r²SCAN+rVV10 gives the (10-2) surface of BiTeS3 (P21/m) (remark: perhaps lowered by a distortion) a surface energy per unit area of 0.1 J/m2.
r2SCAN predicts that the (310) surface of Mn3GaN (Pm-3m) has a surface energy per unit area of 1.3 J/m2.
r2SCAN predicts that the (01-15) surface of AuScS2 (R-3m) has a surface energy per unit area of 0.6 J/m2.
r2SCAN gives the (10-1) surface of KLiZn3O4 (Cm) a surface energy per unit area of 0.8 J/m2.
r2SCAN gives the (110) surface of Sc6Co2In (Immm) a surface energy per unit area of 1.3 J/m2.
r2SCAN predicts that the (001) surface of Mg3Hg2Se5 (I-4m2) (remark: may be polar) has a surface energy per unit area of 1.2 J/m2.
r2SCAN gives the (310) surface of Mo4FeB3 (I4/mcm) a surface energy per unit area of 3.4 J/m2.
r²SCAN+rVV10 predicts that the (102) surface of Ga4GeSb2Se (I-42m) has a surface energy per unit area of 0.7 J/m2.
r2SCAN predicts that the (20-1) surface of Cu2Ga2SeS3 (C2) has a surface energy per unit area of 0.5 J/m2.
r²SCAN+rVV10 gives the (110) surface of TlGaSe2 (I4/mcm) a surface energy per unit area of 0.3 J/m2.
r²SCAN+rVV10 predicts that the (01-12) surface of CdI2-type GeI2 (P-3m1) has a surface energy per unit area of 0.2 J/m2.
r²SCAN+rVV10 predicts that the (110) surface of AgIn2AsTe2 (Cc) has a surface energy per unit area of 0.5 J/m2.
r²SCAN+rVV10 predicts that the (11-1) surface of NaMnCl4 (P2/c) has a surface energy per unit area of 0.2 J/m2.
r²SCAN+rVV10 predicts that the (010) surface of SrZnF4 (Cmc21) has a surface energy per unit area of 0.6 J/m2.
r2SCAN predicts that the (001) surface of TaNbO4 (P21) has a surface energy per unit area of 1.2 J/m2.
r²SCAN+rVV10 gives the (10-1) surface of Pb3Tb14Se24 (C2) a surface energy per unit area of 0.7 J/m2.
r²SCAN+rVV10 gives the (211) surface of Cu4TiTe4 (P-43m) (remark: may be polar) a surface energy per unit area of 0.6 J/m2.
r2SCAN gives the (001) surface of AgAl3As2Se2 (P-4m2) a surface energy per unit area of 0.3 J/m2.
PBEsol predicts that the (10-14) surface of CdAlBiTe (R3m) has a surface energy per unit area of 0.5 J/m2.
PBEsol predicts that the (100) surface of half-Heusler MgCuBi (F-43m) has a surface energy per unit area of 0.8 J/m2.
r2SCAN gives the (001) surface of Rh5InAl4 (P4/mmm) a surface energy per unit area of 1.5 J/m2.
r2SCAN predicts that the (011) surface of Mn6Fe2Co (Amm2) has a surface energy per unit area of 1.8 J/m2.
r2SCAN gives the (110) surface of Hg5O4Br2 (Ibam) a surface energy per unit area of 0.3 J/m2.
r2SCAN predicts that the (210) surface of olivine-type BeAl2O4 has a surface energy per unit area of 2.2 J/m2.